Computed values

## gaseous SiMe2Br2, name: dibromodimethylsilane
G0W0@ωB97X-D3(BJ)//ωB97X-D3(BJ) results
remark: not checked against measurements
binding energy of occupied level 10, counted from the highest, with levels of like energy grouped: 22.9 eV
binding energy of occupied level 11, counted from the highest, with levels of like energy grouped: 23.2 eV
binding energy of occupied level 12, counted from the highest, with levels of like energy grouped: 23.8 eV
binding energy of occupied level 13, counted from the highest, with levels of like energy grouped: 24.5 eV